DFT results

When a (001) thin film of Ti₄Nb₂Mo (~12 Å thick ({11-20} of the parent hexagonal lattice), outermost Nb replaced by Ta) is calculated with PBEsol, the N(E) within ~0.2 eV of EF is 1.433 states/eV per atom.